{"formula": "Ta3Sc2S6", "sg": "R32", "xc": "AM05", "electronic DOS in a window of about ±0.4 eV centered on the Fermi energy [states/eV per atom]": 0.607}
{"formula": "RuHfTa6", "sg": "Cmmm, no. 65", "xc": "v2-sregTM", "electronic DOS in a window of about ±0.4 eV centered on the Fermi energy [states/eV per atom]": 0.996}
{"formula": "VCoGe", "sg": "Pnma", "case": "-2.4% biaxial strain in the (001) plane", "xc": "r²SCAN", "remark": "doubtful: the average over energy may be far from the value at the Fermi level itself, and can even change the other way", "electronic DOS in a window of about ±0.4 eV centered on the Fermi energy [states/eV per atom]": 0.770}
{"formula": "Pd2Zr3Si3", "sg": "Cmcm, no. 63", "case": "fixed Zr3Co2Si3 cell", "xc": "GGA-PBEsol", "electronic DOS in a window of about ±0.4 eV centered on the Fermi energy [states/eV per atom]": 0.412}